Computed values

| Compound | Space group | Theory | Result |
|---|---|---|---|
| Cs<sub>2</sub>Te<sub>5</sub> | Cmcm | r2SCAN+rVV10 | Cs 5p orbital occupancy per atom 6.0; Cs 5p-band center vs. VBM (occupied states) -8.77 eV; Te 5s orbital occupancy per atom 1.9; Te 5s-band center vs. VBM (occupied states) -10.95 eV; Te 5p orbital occupancy per atom 4.3; Te 5p-band center vs. VBM (occupied states) -2.43 eV |
| Nb2CoIrGe2 | Pm | DFT (r2SCAN) | Nb 4d orbital occupancy per atom 4.1; Nb 4d-band center vs. VBM (occupied states) -2.28 eV; Co 3d orbital occupancy per atom 7.9; Co 3d-band center vs. VBM (occupied states) -1.72 eV; Ir 5d orbital occupancy per atom 7.9; Ir 5d-band center vs. VBM (occupied states) -3.23 eV |
| NaCoZnH<sub>6</sub> | P312 | DFT (r2SCAN) | Co 3d orbital occupancy per atom 8.0; Co 3d-band center vs. VBM (occupied states) -0.95 eV; Zn 3d orbital occupancy per atom 10; Zn 3d-band center vs. VBM (occupied states) -6.06 eV; H 1s orbital occupancy per atom 1.4; H 1s-band center vs. VBM (occupied states) -3.54 eV |
| Sr<sub>2</sub>Fe<sub>2</sub>Ge<sub>2</sub>C | C2/m | DFT (r2SCAN) | C 2p orbital occupancy per atom 3.5; centroid of the occupied C 2p PDOS (E<sub>F</sub> = 0) -2.99 eV |
| CaSc<sub>2</sub>Mg<sub>3</sub> | P4/mmm | DFT (r2SCAN) | Sc 3d orbital occupancy per atom 2.1; centroid of the occupied Sc 3d PDOS (E<sub>F</sub> = 0) -0.90 eV |
| UPuO<sub>5</sub> | C2/c | r2SCAN+U | U 6d orbital occupancy per atom 1.6; U 6d-band center vs. VBM (occupied states) -3.93 eV; U 5f orbital occupancy per atom 2.4; U 5f-band center vs. VBM (occupied states) -2.72 eV; Pu 6d orbital occupancy per atom 1.3; Pu 6d-band center vs. VBM (occupied states) -3.62 eV |
| LiAc<sub>2</sub>MoO<sub>6</sub> | P2<sub>1</sub>/c | r2SCAN+U | O 2p orbital occupancy per atom 4.8; O 2p-band center vs. VBM (occupied states) -3.61 eV |
| MnAu<sub>8</sub>In<sub>2</sub> | C2/m | DFT (r2SCAN) | Mn 3d orbital occupancy per atom 5.5; centroid of the occupied Mn 3d PDOS (E<sub>F</sub> = 0) -3.64 eV; Au 5d orbital occupancy per atom 9.7; centroid of the occupied Au 5d PDOS (E<sub>F</sub> = 0) -4.70 eV; In 5s orbital occupancy per atom 1.3; centroid of the occupied In 5s PDOS (E<sub>F</sub> = 0) -6.38 eV |
| Nb2V4Ga3N3 | C2/c | DFT (r2SCAN) | Nb 4d orbital occupancy per atom 3.9; centroid of the occupied Nb 4d PDOS (E<sub>F</sub> = 0) -3.21 eV; V 3d orbital occupancy per atom 3.8; centroid of the occupied V 3d PDOS (E<sub>F</sub> = 0) -2.58 eV; Ga 4s orbital occupancy per atom 1.0; centroid of the occupied Ga 4s PDOS (E<sub>F</sub> = 0) -7.52 eV |
| Dy<sub>4</sub>CrGa<sub>12</sub> | Im-3m | DFT (r2SCAN) | Dy 5d orbital occupancy per atom 2.4; centroid of the occupied Dy 5d PDOS (E<sub>F</sub> = 0) -2.60 eV; Cr 3d orbital occupancy per atom 5.0; centroid of the occupied Cr 3d PDOS (E<sub>F</sub> = 0) -1.85 eV; Ga 4s orbital occupancy per atom 1.1; centroid of the occupied Ga 4s PDOS (E<sub>F</sub> = 0) -6.23 eV |
| TlPdGaF<sub>6</sub> | P312 | DFT (r2SCAN) | Tl 6s orbital occupancy per atom 1.9; Tl 6s-band center vs. VBM (occupied states) -1.84 eV; Tl 6p orbital occupancy per atom 0.3; Tl 6p-band center vs. VBM (occupied states) -3.64 eV; Pd 4d orbital occupancy per atom 8.3; Pd 4d-band center vs. VBM (occupied states) -1.47 eV |
| Pd<sub>8</sub>AgSb<sub>2</sub> | Immm | DFT (r2SCAN) | Pd 4d orbital occupancy per atom 9.4; centroid of the occupied Pd 4d PDOS (E<sub>F</sub> = 0) -2.75 eV; Ag 4d orbital occupancy per atom 9.8; centroid of the occupied Ag 4d PDOS (E<sub>F</sub> = 0) -4.25 eV; Sb 5s orbital occupancy per atom 1.5; centroid of the occupied Sb 5s PDOS (E<sub>F</sub> = 0) -10.38 eV |